Calculated properties

We ran r2SCAN on Bi impurity in Ni₃Si [Pm-3m, No. 221] (rich limits set by the pure elements or spontaneous vacancies, ignoring other compounds) (remark: this method missed its lab check; this route is in doubt) and found that its equilibrium activation energy of diffusion by Ni vacancies, from its most stable site (Ni-rich) is 4.79 eV and its equilibrium activation energy of diffusion by Ni vacancies, from its most stable site (Si-rich) is 1.89 eV.